orthorhombic nickel platinum germanide Ni$_2$Pt$_5$Ge [Pbam]; DFT-r2SCAN; DOS at the Fermi level (SOC included) 0.46 per eV per atom
tetragonal intermetallic Ca$_2$Ni$_3$PdSn$_4$ [P$\bar{4}$m2]; DFT-r2SCAN; DOS at the Fermi level (SOC included) 0.50 per eV per atom
monoclinic intermetallic Hf$_2$RhAu$_6$ [C2/m]; DFT-r2SCAN; DOS at the Fermi level (SOC included) 0.35 per eV per atom
rhombohedral thallium manganese chromium selenide Tl$_3$MnCr$_3$Se$_8$ [R$\bar{3}$m]; DFT-r2SCAN; DOS at the Fermi level (SOC included) 0.16 per eV per atom
trigonal strontium palladium tin arsenide Sr$_3$Pd$_4$Sn$_2$As$_2$ [P$\bar{3}$m1]; DFT-r2SCAN; DOS at the Fermi level (SOC included) 0.27 per eV per atom
orthorhombic intermetallic NiAu$_{14}$In [Amm2]; DFT-r2SCAN; DOS at the Fermi level (SOC included) 0.33 per eV per atom
tetragonal intermetallic CuAu$_5$ [P4/mmm]; DFT-r2SCAN; DOS at the Fermi level (SOC included) 0.29 per eV per atom
hexagonal titanium cobalt antimonide Ti$_5$CoSb$_3$ [P6$_3$/mcm]; DFT-r2SCAN; DOS at the Fermi level (SOC included) 0.55 per eV per atom
tetragonal calcium iridium zinc germanide Ca$_2$Ir$_4$ZnGe$_3$ [P$\bar{4}$m2]; DFT-r2SCAN; DOS at the Fermi level (SOC included) 0.35 per eV per atom
Ba2AmTeO6 [R-3]; DFT-r2SCAN; DOS at the Fermi level (SOC included) 0.14 per eV per atom
La10Sb3Te3 [P-62m]; r²SCAN+rVV10; DOS at the Fermi level (SOC included) 0.70 per eV per atom
La3Pd9PtB2 [P-3m1]; DFT-r2SCAN; DOS at the Fermi level (SOC included) 0.32 per eV per atom